DFT results

1. Au4SnSb [P4mm]: PBEsol formation energy from the elements -0.06 eV per atom
2. stannite copper cadmium germanium selenide [I-42m]: PET-OMat-S (machine-learned potential) formation energy from the elements -0.34 eV per atom
3. AlRuNi2C [P4/mmm]: AM05 formation energy from the elements -0.22 eV per atom
4. In2Ti2O7 [C2/m]: HSE06 formation energy from the elements -2.53 eV per atom
5. B4P2BiSb [P3m1]: RPA@r2SCAN formation energy from the elements 0.21 eV per atom
6. kesterite-type copper cadmium tin selenide: PET-MAD-S 1.6 (machine-learned potential) formation energy from the elements -0.45 eV per atom
7. CoAu5Al2Bi2 [P3m1]: PBEsol formation energy from the elements -0.02 eV per atom
8. CuGaSiSe4 [Ama2]: PET-OMat-S (machine-learned potential) formation energy from the elements -0.41 eV per atom